Calculated properties

Zr$_{4}$AlGe$_{7}$ (C2, monoclinic), neutral vacancy on the germanium sublattice (VGe) (site 1 of 5), 48-atom supercell, elemental reference states
functional: r2SCAN
ΔE$_{f}$: 2.3 eV

Sc$_{4}$FeGa$_{3}$ (P4/mmm, tetragonal)
functional: MACE-MPA-0 (machine-learned potential)
ΔH$_{f}$: -0.5 eV per atom

MgAu8Al2 (P-1), Hg substituting for Al, 1 in 6
functional: r2SCAN
DOS within ~0.4 eV of E$_{F}$: 0.242 states/eV per atom

diindium pentatelluride(II)
functional: HSE06+D3(BJ)
calculated minimum direct energy gap: 1.300 eV

SrCa$_{2}$ZnN (Pmmm, orthorhombic), nitrogen-site oxygen (ON), 1 out of 6
functional: optPBE-vdW
remark: doubtful: it includes the strain energy of another functional's geometry
energy of substitution: -4.0 eV

PdSeS (P3m1, trigonal), freestanding sheet, 1-layer-thick film
functional: LDA
remark: doubtful
ionization potential (IP): 5.4 eV

Mo$_{3}$Al$_{8}$ (C2/m, monoclinic), molybdenum-site rhenium (ReMo) (12-fold site), 1 out of 9
functional: PET-MAD-S 1.6 (machine-learned potential)
energy of substitution: 0.6 eV

MoPd$_{2}$Au$_{2}$ (P$\bar{3}$m1, trigonal), (10$\bar{1}$0) facet, 9.7 Å slab
functional: r2SCAN
work function φ: 4.8 eV

Hf4SSe4Te3 (P1)
functional: rVV10
remark: doubtful: it relaxed to a cell whose proportions differ from the given one's by over 8%
DOS within ~0.4 eV of E$_{F}$: 0.222 states/eV per atom

LiTi$_{3}$Co$_{8}$Si$_{4}$ (Pm$\bar{3}$m, cubic)
functional: OFR2
calculated band gap: 0.0 eV

TiNb$_{2}$WC$_{2}$ (Pm, monoclinic), neutral vacancy on the carbon sublattice (VC) (next to 2 Nb, 1 Ti and 3 W), 24-atom supercell, elemental reference states
functional: HSE06
remark: doubtful: it includes the strain energy of another functional's geometry
ΔE$_{f}$: 3.0 eV

NbCoAl (I4mm, tetragonal), niobium-site hafnium (HfNb), 1 out of 9
functional: r2SCAN
energy of substitution: -0.1 eV

Zr$_{6}$IrSn$_{2}$ (P$\bar{6}$2m, hexagonal), tin-site indium (InSn), 1 out of 6
functional: r2SCAN
energy of substitution: 0.7 eV

Fe3PtNi2, (110) film, about 7 Å thick (on the ordered crystal's own axes), with Ru for the outermost Fe
functional: HSE06
calculated band gap: 0.0 eV

MgHf$_{4}$Zn (P4/mmm, tetragonal)
functional: r2SCAN
calculated band gap: 0.0 eV

Cd$_{2}$SnO$_{4}$ (cadmium orthostannate) (Pbam, orthorhombic), neutral cadmium interstitial ($\mathrm{Cd_{i}}$), 28-atom supercell, elemental reference states
functional: HSE06
remark: doubtful: it includes the strain energy of another functional's geometry
ΔE$_{f}$: 5.1 eV